First-principles data

AlFe4VSi2 (#166) by DFT-r2SCAN (remark: without LO-TO splitting) → top optical phonon 397 cm⁻¹
CrNi2Ag (P4/mmm), at 2.5 GPa by MACE-MPA-0 (machine-learned potential) (remark: without LO-TO splitting) → top optical phonon 265 cm⁻¹
Si5C3Ge2 (#44) by DFT-PBEsol → volume 13.3 Å³ per atom
Cu2YSi (#194) by PET-MAD-S 1.6 (machine-learned potential) → volume 16.4 Å³ per atom
AlGaCuZr (#47) by MS2 → density of states within about 0.2 eV of the Fermi level 0.361 states/eV per atom, mean Fermi velocity 5.851 10⁵ m/s
AlAgRu4Mo2 (#166) by BEEF-vdW → theoretical band gap 0.00 eV
AlAuS2 (#49) by HSE06+D3(BJ) → mean electron mass 0.32 electron masses
SbB3As4 (P-4m2) by DFT-PBEsol → lowest optical phonon at the zone centre (negative if imaginary) -30.69 cm⁻¹